At the r²SCAN level, NaCuC2 [P4/mmm] (-1% uniaxial strain along [100]) (remark: doubtful) shows a mean electronic relative permittivity of 4.576 and a long-wavelength refractive index (mean over directions) of 2.139.
According to EV93, chalcopyrite MgSiAs₂ (+1.8% shear strain between [001] and [100]) has a mean electronic relative permittivity of 8.939 and a long-wavelength refractive index (mean over directions) of 2.990.